| compound | space group | case | method | remark | result |
|---|---|---|---|---|---|
| cassiterite (tin(IV) oxide) | - | Fe in an interstitial position, charge state +2, 4 unpaired electrons, free-carrier scattering neglected, defect concentration 1 × 10²⁰ cm⁻³, directionally averaged | PBEsol (partly with r2SCAN force constants) + T-matrix and Boltzmann transport | the same calculation in r2SCAN missed its lab check on dopants that give free carriers; the defect's scattering is probably a little low; leaves out scattering by the defect's spin or reorientation | κL (300 K, boundary MFP 20 nm) 8.24 W/(m·K); κL (300 K, boundary MFP 100 nm) 13.4 W/(m·K); κL (300 K, boundary MFP 1000 nm) 19.6 W/(m·K) |
| GaN (gallium mononitride) | - | Si substituting for N, 1 × 10²⁰ cm⁻³ neutral defects, each with 1 unpaired spin | r2SCAN + T-matrix and Boltzmann transport | this method missed its lab check; leaves out scattering by the defect's spin or reorientation; the change in the bonds probably reaches beyond the atoms calculated | 300 K lattice thermal conductivity k⊥c 74.4 W/(m·K); κL ∥ c at room temperature 84.7 W/(m·K) |
| ZnSe (zinc monoselenide) | - | Sb substituting for Zn, +1 charge state, 1 × 10²⁰ defects per cm³, excluding phonon scattering by free carriers | PBEsol (partly with r2SCAN force constants) + T-matrix and Boltzmann transport | the same calculation in r2SCAN missed its lab check on dopants that give free carriers; the defect's scattering is probably a little low; from a small supercell, whose images affect the defect strongly | lattice thermal conductivity at room temperature with defect scattering from force-constant changes only 9.76 W/(m·K) |
| wurtzite AlN | P63mc | interstitial Co, charge +1, 2 unpaired electrons, no free-carrier scattering, averaged over directions | HSE06 (partly with r2SCAN force constants) + T-matrix and Boltzmann transport | the same calculation in r2SCAN missed its lab check on dopants that give free carriers; the defect's scattering is probably a little low; leaves out scattering by the defect's spin or reorientation | κ_lat(300 K) at a defect concentration of 1×10¹⁷ cm⁻³ 339 W/(m·K); κ_lat(300 K) at a defect concentration of 1×10¹⁸ cm⁻³ 333 W/(m·K); phonon thermal conductivity at room temperature and a defect density of 1 × 10¹⁹ cm⁻³ 287 W/(m·K); lattice thermal conductivity at room temperature for a defect concentration of 1 × 10²⁰ cm⁻³ 156 W/(m·K); κL at room temperature with 1 × 10²¹ defects/cm³ 53.4 W/(m·K) |
| ZnO (zinc monoxide) | - | Ce substituting for Zn, direction-averaged, q = +2, n_def = 1e20 cm⁻³, carrier-phonon scattering not included | r2SCAN + T-matrix and Boltzmann transport | this method missed its lab check on dopants that give free carriers | lattice thermal conductivity κL at room temperature in the mass-only approximation for defect scattering 36.7 W/(m·K) |
| 4H-carborundum | P6₃mc | Pd substituting for C, polytype 4H, site C_h, defect charge q = 0, directional avg. | HSE06 (partly with r2SCAN force constants) + T-matrix and Boltzmann transport | the same calculation in r2SCAN missed its lab check; rough, as it's largely extrapolated to long waves; from a small supercell, whose images affect the defect strongly | κL at room temperature with 1 × 10²¹ defects/cm³ 45.5 W/(m·K) |
| zinc-blende boron monophosphide | F4̄3m | N in an interstitial position, -1 charge state, 1 × 10²⁰ defects per cm³, excluding phonon scattering by free carriers | HSE06 (partly with r2SCAN force constants) + T-matrix and Boltzmann transport | the same calculation in r2SCAN missed its lab check on dopants that give free carriers; may not be converged in the phonon mesh; from a small supercell, whose images affect the defect strongly; rough, as an atom is too loosely held to be harmonic | κL (300 K, boundary MFP 20 nm) 29.4 W/(m·K); κL (300 K, boundary MFP 100 nm) 72.7 W/(m·K); κL (300 K, boundary MFP 1000 nm) 153 W/(m·K) |
| beta-Ga2O3 | C2/m | interstitial P, charge +5, no free-carrier scattering, 1e20 defects/cm³, averaged over directions | r2SCAN + T-matrix and Boltzmann transport | this method missed its lab check on dopants that give free carriers; the defect's scattering is probably a little low; rough, as a distortion around the defect is nearly unstable | lattice thermal conductivity κL at room temperature with the defect modeled as a massless force-constant perturbation 8.45 W/(m·K) |